Computed values

r2SCAN run on YAuZnIn (F-43m) finished: 5s orbital population per In atom (occupied states) = 1.3, band center ε_5s − EF of occupied In states = -6.45 eV, 5p orbital population per In atom (occupied states) = 2.8, band center ε_5p − EF of occupied In states = -3.31 eV